Calculated properties

A knocked-on silicon atom in Si [#227] (E_PKA = 14.3 eV, one run, T = 0 K, 144 atoms, CN = 4 (Si), initial velocity along [0.84 -0.49 -1], 15° off the PKA→bonded neighbor vector, impact parameter b = 0.6 Å to Si 2.3 Å ahead) was studied in RPBE on r²SCAN geometries (remark: not checked against measurements), where its maximum potential energy along the trajectory relative to the perfect crystal equals 10.85 eV. Within r2SCAN, a recoiling O atom in HfO2 (monoclinic baddeleyite structure, axes a < b < c, β = 99°, bonded to 4 Hf, 192-atom cell at 0 K, kicked about 3° off [-100], 43° from pointing at a bonded neighbour, on a line that passes 1.2 Å from the O atom 2.2 Å ahead, one trajectory after a recoil of 20.6 eV) (remark: not checked against measurements; may be off, as a trajectory didn't conserve energy well) is found to have a maximum potential energy along the trajectory relative to the perfect crystal of 14.52 eV. A knocked-on silicon atom in CSi [#186] (polytype 4H, site: one of the inequivalent positions, coordination: 4 C, cell: 192 atoms at 0 K, recoil direction: [0.83 -1 0.17 -0.06], angle to bonded-neighbor direction: 51°, impact parameter: 0.6 Å to C lying 3.6 Å ahead, recoil energy: 51.4 eV, one run) was studied in HSE06 on r²SCAN geometries (remark: not checked against measurements), where its maximum potential energy along the trajectory relative to the perfect crystal equals 41.15 eV. Within r²SCAN molecular dynamics, a recoiling O atom in Al2O3 (corundum structure, bonded to 4 Al, 190-atom cell at 0 K, kicked about 3° off [10-10], 39° from pointing at a bonded neighbour, on a line that passes 0.2 Å from the O atom 2.9 Å ahead, one trajectory after a recoil of 56.3 eV) is found to have a potential energy relative to the perfect crystal at 2.59 fs of 5.02 eV, a potential energy relative to the perfect crystal at 3.91 fs of 10.67 eV, a potential energy relative to the perfect crystal at 5.78 fs of 14.38 eV, a potential energy relative to the perfect crystal at 8.32 fs of 17.61 eV, a potential energy relative to the perfect crystal at 12.29 fs of 17.21 eV and a potential energy relative to the perfect crystal at 18.98 fs of 26.54 eV. Within r2SCAN, a knocked-on silicon atom in GeSi [#216] (E_PKA = 20.6 eV, one run, T = 0 K, 144 atoms, CN = 4 (Ge), initial velocity along [-1 -0.72 0.65], 11° off the PKA→bonded neighbor vector, impact parameter b = 0.5 Å to Ge 2.4 Å ahead) (remark: not checked against measurements) is found to have a maximum potential energy along the trajectory relative to the perfect crystal of 16.42 eV. Within r²SCAN molecular dynamics, a recoiling Si atom in SiO2 (α-quartz structure, bonded to 4 O, 180-atom cell at 0 K, kicked about 3° off the line of one of its bonds, towards that neighbour, 3° from pointing at a bonded neighbour, 109° from the c axis, on a line that passes 0.1 Å from the O atom 1.6 Å ahead, one trajectory after a recoil of 29.7 eV) is found to have a potential energy relative to the perfect crystal at 36.74 fs of 19.51 eV, a potential energy relative to the perfect crystal at 56.72 fs of 21.27 eV, a potential energy relative to the perfect crystal at 81.52 fs of 18.63 eV, a potential energy relative to the perfect crystal at 122.46 fs of 17.58 eV, a potential energy relative to the perfect crystal at 185.75 fs of 16.72 eV and a potential energy relative to the perfect crystal at 276.43 fs of 15.01 eV. Within r²SCAN molecular dynamics, a knocked-on germanium atom in Ge [#227] (E_PKA = 14.3 eV, one run, T = 0 K, 144 atoms, CN = 4 (Ge), initial velocity along [-1 -0.32 -0.49], 54° off the PKA→bonded neighbor vector, impact parameter b = 0.6 Å to Ge 4.7 Å ahead) is found to have a potential energy relative to the perfect crystal at 58.34 fs of 8.99 eV, a potential energy relative to the perfect crystal at 91.8 fs of 8.98 eV, a potential energy relative to the perfect crystal at 133.47 fs of 11.80 eV, a potential energy relative to the perfect crystal at 200.97 fs of 11.48 eV, a potential energy relative to the perfect crystal at 298.44 fs of 9.63 eV and a potential energy relative to the perfect crystal at 447.39 fs of 10.21 eV. Within r2SCAN, a knocked-on sulfur atom in S₂W (2H polytype, bonded to 3 W, 150-atom cell at 0 K, at r2SCAN+rVV10's lattice, kicked about 3° off the line of one of its bonds, away from that neighbour, 98° from pointing at a bonded neighbour, 133° from the c axis, on a line that passes 0.3 Å from the S atom 4.8 Å ahead, one trajectory after a recoil of 9.95 eV) (remark: not checked against measurements) is found to have a maximum potential energy along the trajectory relative to the perfect crystal of 9.27 eV. Within r²SCAN molecular dynamics, a recoiling N atom in AlN [P63mc] (wurtzite structure, bonded to 4 Al, 192-atom cell at 0 K, kicked along [-0.79 -0.21 1 -0.34], 40° from pointing at a bonded neighbour, on a line that passes 1.2 Å from the Al atom 1.5 Å ahead, one trajectory after a recoil of 29.7 eV) is found to have a potential energy relative to the perfect crystal at 26.51 fs of 16.04 eV, a potential energy relative to the perfect crystal at 38.72 fs of 21.43 eV, a potential energy relative to the perfect crystal at 58.17 fs of 23.76 eV, a potential energy relative to the perfect crystal at 86.35 fs of 19.08 eV, a potential energy relative to the perfect crystal at 131.71 fs of 19.93 eV and a potential energy relative to the perfect crystal at 196.92 fs of 17.18 eV. A knocked-on carbon atom in C [#227] (single 32.6 eV recoil event, 4 C nearest neighbours, 184-atom supercell at 0 K, initial velocity ~3° from [1̄1̄1̄] and 69° from the vector to one of those neighbours, aimed to miss the C atom 4.6 Å ahead by 0.2 Å) was studied in r2SCAN (remark: not checked against measurements), where its maximum potential energy along the trajectory relative to the perfect crystal equals 27.68 eV. A knocked-on nitrogen atom in N₄Si₃ (β-Si₃N₄ structure, PKA off the threefold axes with 3 Si neighbors, 182-atom supercell, 0 K, recoil direction [0.1 -0.05 -0.05 1], 38° from the direction to a bonded neighbor, impact parameter 1.1 Å with the Si atom 1.4 Å ahead, single trajectory, PKA energy 20.6 eV) was studied in r²SCAN molecular dynamics, where its potential energy relative to the perfect crystal at 2.72 fs equals 3.36 eV, its potential energy relative to the perfect crystal at 3.45 fs equals 5.14 eV, its potential energy relative to the perfect crystal at 5.06 fs equals 8.09 eV, its potential energy relative to the perfect crystal at 7.81 fs equals 7.57 eV, its potential energy relative to the perfect crystal at 11.77 fs equals 10.14 eV and its potential energy relative to the perfect crystal at 18.28 fs equals 14.72 eV. Within r²SCAN molecular dynamics, a knocked-on arsenic atom in AsGa [#216] (E_PKA = 27.1 eV, one run, T = 0 K, 144 atoms, CN = 4 (Ga), initial velocity ≈3° off [110] and 33° off the PKA→bonded neighbor vector, impact parameter b = 0.2 Å to As 4.0 Å ahead) is found to have a potential energy relative to the perfect crystal at 61.53 fs of 13.06 eV, a potential energy relative to the perfect crystal at 90.04 fs of 16.43 eV, a potential energy relative to the perfect crystal at 133.11 fs of 19.65 eV, a potential energy relative to the perfect crystal at 200.15 fs of 19.29 eV, a potential energy relative to the perfect crystal at 305.67 fs of 17.45 eV and a potential energy relative to the perfect crystal at 455.54 fs of 16.70 eV.